Calculated properties

compound  symmetry  theory  depth of absorption at 30.4 nm by TDDFT [nm]  depth of absorption at 58.4 nm by TDDFT [nm]  reflectance at 30.4 nm by TDDFT [%]  reflectance at 58.4 nm by TDDFT [%]
MoBe$_4$C$_3$  R$\bar{3}$m  LDA  16.3  8.0  1.23  33.8
Tc$_5$Si$_3$  I4/mcm  r2SCAN  23.4  6.7  0.27  37.6